Simulation summary

| Formula | Symmetry | Case | Theory | Remark | Axial ⁹¹Zr hyperfine coupling b (A∥ = a + 2b) [MHz] |
|---|---|---|---|---|---|
| monoclinic ZrO2 | P21/c | F on O's site next to interstitial H, charge +1, spin 1/2, on the O site with 3 Zr at a mean 2.09 Å, about C1 symmetry, nucleus: Zr with 7 O at 2.05 to 2.25 Å, 3.34 Å from the atom with the most spin | hybrid DFT (HSE06) | hardly checked against measurements for such a metal; this charge is never the stable one; the orbital term is left out, and may be large; the isotropic part lacks core polarization | 0.95 |